{"formula": "Ti2TaC2", "sg": "C2/c", "xc": "DFT-PBEsol", "incompressibility [GPa]": 205}
{"formula": "(11-20) ZrGe2O6 surface", "sg": "P-31m, trigonal", "xc": "r2SCAN+rVV10", "surface energy γ [J/m2]": 1.6}